Calculated properties

ordered Al0.625Ga0.375Sb0.5As0.5 (space group Cm)
functional: r2SCAN
mean distance between the antimony site and the 4 closest atoms: 2.659 Å